DFT results

- tetragonal GaY6Mg2Si3 (I4mm, tetragonal): r2SCAN+D3(BJ)-ATM (remark: doubtful: the cell and its end members may not have kept one structure) energy of mixing from MgY3Ga2 and MgY3Si2 in the P4/mmm structure 4.940 meV/atom